Calculated properties

Y5Zn4Al (space group P4/mmm) | r²SCAN | field gradient Vzz (Al) -1.04 ×10²¹ V/m² | field gradient's asymmetry (Al) 0.00 | quadrupole coupling size (Al) 3.68 MHz | highest NQR line (Al) 1.10 MHz
Ga$_{5}$Ag$_{7}$Ca (space group Imm2) | r²SCAN | nearest neighbours (Ga–Ga) 2.65 Å | nearest neighbours (Ag–Ga) 2.69 Å | nearest neighbours (Ag–Ag) 2.84 Å | nearest neighbours (Ca–Ag) 3.15 Å